First-principles data

r²SCAN predicts that KLiBr2 [Cmc21] has a formation enthalpy of -1.86 eV/atom. r²SCAN gives LiScAs [Pnma, no. 62] (no spin) a density of 4.10 g/cm³, an energy of cohesion of 3.89 eV/atom and a density of states at the Fermi level of 0.76 per eV per atom. r²SCAN predicts that MgZnGe [F-43m, no. 216] has a net spin moment of 0.00 μB/atom. r²SCAN predicts that TcIr2 [Cmcm, no. 63] has a calculated VBM–CBM gap of 0.00 eV. PBEsol predicts that rutile iridium dioxide has a λ⟨ω²⟩ of 621 meV² and a logarithmically averaged phonon energy ħω_log of 47.1 meV. HSE06 gives Sr3Ca2SnS6 [Cmcm] a calculated VBM–CBM gap of 1.23 eV. vdW-DF-cx predicts that indium(III) bromide [C2/m, no. 12] has a net spin moment of 0.00 μB/atom. r²SCAN gives Li2RhSi2 [I4/mmm, no. 139] a net spin moment of 0.00 μB/atom.